Calculated properties

NbVSe8 (P422) was studied in r2SCAN meta-GGA, where its net spin moment equals 0.00 μB/atom.
CaMo3P (P-6m2) was studied in r2SCAN meta-GGA, where its net spin moment equals 0.00 μB/atom.
Within the RPA on a second structure type (on r2SCAN's orbitals), rock-salt lithium iodide (type: zinc blende) is found to have a zinc-blende relative energy ΔEZB (RPA) of -11 meV per atom and a magnitude of the RPA total-energy difference relative to the zincblende (B3) phase of 11 meV per atom.
Within r2SCAN meta-GGA, YRhWO6 (P21/c, no. 14) is found to have a ΔHf of -2.43 eV atom⁻¹.
ZrCrGe (Pnma, no. 62) was studied in r2SCAN meta-GGA, where its shear modulus equals 77 GPa and its elastic modulus equals 192 GPa.
Within r2SCAN meta-GGA, Sc3Al2B3O12 (Ia-3d, no. 230) is found to have a ΔHf of -3.23 eV atom⁻¹.
La3TiO6 (P-1) was studied in r2SCAN+U, where its ρ_calc equals 6.34 g/cc and its ΔE vs. competing phases equals 61 meV per atom.
Within r2SCAN+rVV10, BiMoO3 (P21/c, no. 14) is found to have a ΔHf of -1.72 eV atom⁻¹.
Ba3ScInN4 (Pmm2, no. 25) was studied in r2SCAN meta-GGA, where its ρ_calc equals 4.94 g/cc, its ΔE vs. competing phases equals 178 meV per atom, its cohesive energy (E_coh) equals 4.34 eV atom⁻¹ and its DOS at the Fermi level equals 0.30 per eV per atom.
Li3NbTe4(110) (P-43m, no. 215) was studied in r2SCAN meta-GGA (remark: perhaps lowered by a distortion), where its surface energy equals 0.21 J/m2.
Within r2SCAN meta-GGA, Mo12Mn12C5 (F-43m, no. 216) is found to have an average volume per atom of 12.7 Å3/atom.
Within r2SCAN+D4, GeBi2Po2Te2 (R-3m, no. 166) is found to have a net spin moment of 0.00 μB/atom.